DFT results

Q: What does transition-state theory on r2SCAN+rVV10 give for the reaction HfCp(OMe)3 → Hf(C5H5)(OMe)2* + OMe* (HfCp(OMe)3 = (cyclopentadienyl)trimethoxohafnium) at a full inhibitor layer of bis(dimethylamino)dimethylsilane (bound by SiMe2(NMe2)2 → SiC4H12N* + C2H6N*; 1.3 per nm²) on bare W(110) (1.48 nm² cell, gas at 10 Pa) (remark: not checked against measurements; a spectator ligand has slipped on or left its metal; an unconfirmed saddle; the inhibitors move aside, over an unknown barrier; the product can fall back, so it assumes a further step that takes 1 s; with estimated vibrations)?
A: The log10 of the net turnover frequency in s⁻¹ at 150 °C, neglecting competing reactions is -28.4, the log10 of the net turnover frequency in s⁻¹ at 250 °C, neglecting competing reactions is -26.6 and the log10 of the net turnover frequency in s⁻¹ at 350 °C, neglecting competing reactions is -25.4.